Calculated properties

Q: What does a mean-field microkinetic model on r2SCAN+rVV10//rev-vdW-DF2 (worse than guessing on published processes) give for thermal ALD, film: Ti5Si3, starting surface: Ti5Si3(0001), mixed Si/Ti termination, pulse sequence: TiCl4, SiHCl3, H2 (doses: 10 Pa for 2 s then 100 Pa for 10 s then 100 Pa for 10 s, with 5 s purges) (remark: this model missed its lab check; some by-products' volatility is assumed; no growth of Ti5Si3, with solid TiCl3 favoured; that may be false, as this functional puts deposition too far uphill)?
A: The net Si growth per cycle (100 °C) is 0.00 atoms/nm² and the net Ti growth per cycle (100 °C) is 0.00 atoms/nm².

Task: estimate the result of a mean-field microkinetic model on optB88-vdW//rev-vdW-DF2 (worse than guessing on published processes) for thermal ALD of NiSi2 on Si-terminated NiSi2(111) from Ni(dmap)2, then SiH3N(CH3)2 (doses: 10 Pa for 2 s then 100 Pa for 10 s, with 5 s purges, dmap: 1-dimethylamino-2-propoxide) (remark: this model missed its lab check; growth from the precursor alone may be false; the model has no sink for the precursor's carbon, so any that stays limits growth; saturation is unsure, as dense layers rebuild the surface; no growth of NiSi2, with solid SiO2 favoured; that may be false, as this functional puts deposition too far uphill).
Answer: net Si growth per cycle (400 °C) 0.00 atoms/nm²

Task: estimate the result of a mean-field microkinetic model on r2SCAN+rVV10//rev-vdW-DF2 (worse than guessing on published processes) for thermal ALD of TiSi2 on Si-terminated C49-TiSi2(021) (axes a < c < b) from TiCpCl3, then SiH3N(CH3)2 (doses: 10 Pa for 2 s then 100 Pa for 10 s, with 5 s purges) (remark: this model missed its lab check; the model has no sink for the precursor's carbon, so any that stays limits growth; no growth of TiSi2, with solid Si3N4 favoured; that may be false, as this functional puts deposition too far uphill).
Answer: net Si growth per cycle (200 °C) 0.00 atoms/nm², net Ti growth per cycle (200 °C) 0.00 atoms/nm², net Si growth per cycle (300 °C) 0.00 atoms/nm² and net Ti growth per cycle (300 °C) 0.00 atoms/nm²

Q: What does a mean-field microkinetic model on r2SCAN+rVV10//rev-vdW-DF2 (worse than guessing on published processes) give for thermal ALD of ZrSi2 on Si-terminated ZrSi2(021) (setting with c < a < b) by sequential exposure to Zr(N(CH3)2)4 and then SiH3CH3 (doses: 10 Pa for 2 s then 100 Pa for 10 s, with 5 s purges) (remark: this model missed its lab check; growth from the precursor alone may be false; the model has no sink for the precursor's carbon, so any that stays limits growth; saturation is unsure, as dense layers rebuild the surface; unlimited, CVD-like growth from an endless supply of gas, off the film's composition, with solid ZrC favoured)?
A: The net Si growth per cycle (300 °C) is 0.00 atoms/nm² and the net Zr growth per cycle (300 °C) is 0.60 atoms/nm².

Q: What does a mean-field microkinetic model on r2SCAN+rVV10//rev-vdW-DF2 (worse than guessing on published processes) give for thermal ALD, film: CoSi, starting surface: CoSi(100), mixed Co/Si termination, pulse sequence: Co(CO)3(NO), SiHCl3, H2 (doses: 10 Pa for 2 s then 100 Pa for 10 s then 100 Pa for 10 s, with 5 s purges) (remark: this model missed its lab check; growth from the precursor alone may be false; the model has no sink for the precursor's carbon, so any that stays limits growth; saturation is unsure, as dense layers rebuild the surface; the slab's lower magnetic state isn't used; no growth of CoSi, with solid SiO2 favoured; that may be false, as this functional puts deposition too far uphill; the amount may depend on the film's assumed reach)?
A: The net Si growth per cycle (100 °C) is 0.018 atoms/nm².

Q: What does a mean-field microkinetic model on rev-vdW-DF2 (worse than guessing on published processes) give for the TiI4/SiH3N(CH3)2 thermal ALD process for TiSi on Si-terminated TiSi(210) (b < c < a setting) (doses: 10 Pa for 2 s then 100 Pa for 10 s, with 5 s purges) (remark: this model missed its lab check; some by-products' volatility is assumed; saturation is unsure, as dense layers rebuild the surface; no growth of TiSi, with solid C favoured; that may be false, as this functional puts deposition too far uphill)?
A: The net Si growth per cycle (300 °C) is 0.00 atoms/nm² and the net Ti growth per cycle (300 °C) is 0.00 atoms/nm².